| Compound | Symmetry | Functional | Remark | Current spin polarization P (maximized over direction) [%] | Largest altermagnetic band splitting [eV] | Average altermagnetic spin splitting [eV] |
|---|---|---|---|---|---|---|
| orthorhombic CuFeO(AsO₄) | Pnnm | r2SCAN meta-GGA | not an altermagnet | 0.00 | 0.00 | 0.000 |
| triclinic VMo₂O₅ | P-1 | r²SCAN+U | not an altermagnet | 0.00 | 0.00 | 0.000 |
| rhombohedral CuMoO₃ | R-3c | r²SCAN+U | not an altermagnet | 0.00 | 0.00 | 0.000 |
| tetragonal TaMo₂O₆ | P-42₁m | r²SCAN+U | not an altermagnet | 0.00 | 0.00 | 0.000 |